Computed values

| Formula | Symmetry | System | Theory | Remark | Result |
|---|---|---|---|---|---|
| Co2NiSi2Ti | Pmc21, no. 26 | periodic 1/1 multilayer | DFT (PBEsol) | - | volume 12 Å³ per atom |
| ClCsI2Sn | Pmmm, no. 47 | - | DFT (PBEsol) | - | volume 41 Å³ per atom |
| MoSeTe | - | 2D sheet, bilayer, 0° twist, Se atop Te | revTPSS | doubtful | electron affinity 3.4 eV |
| ordered CdS0.5Te0.25Se0.25 | P-4m2, no. 115 | periodic 1/1 multilayer | DFT (PBEsol) | - | energy of formation -0.5 eV per atom |
| SnPbGe2P2As2 | Cm | 2 + 2 superlattice | PET-OMat-S (machine-learned potential) | - | volume 23 Å³ per atom |
| ordered NbS0.5Se0.5Te | P3m1, no. 156 | - | DFT-LDA | doubtful: it includes the strain energy of another functional's geometry | energy of formation -0.7 eV per atom |
| AsBrZr | - | 2D sheet, bilayer, one layer rotated by 180°, As directly above Br | PBE+D3(BJ) | doubtful | electron affinity 3.6 eV |
| Co2CrSb2Ti | R3m, no. 160 | - | DFT (PBEsol) | - | lattice constant a 4.092 Å; lattice constant c 20.00 Å; density 7.925 g/cm³; mean distance to the nearest neighbour 2.477 Å; mean distance from Co to its 8 nearest neighbours 2.504 Å |
| PtSSe | - | 2D sheet, two monolayers in the same orientation, selenium above selenium | DFT (PBE) | doubtful | electron affinity 5.4 eV |
| gallium(II) sulfide | - | 2D sheet, bilayer, 0° twist, S atop Ga | r²SCAN+D3(BJ) | - | ionization potential 6.2 eV |
| BiSbSe2Te | - | 2D sheet, bilayer, 0° twist, Se atop Bi | PBEsol+D3(BJ) | - | calculated smallest direct gap 0.613 eV |
| Al2LaO6Y | R-3, no. 148 | periodic 2/2 multilayer | SevenNet-0 (machine-learned potential) | - | volume 11 Å³ per atom |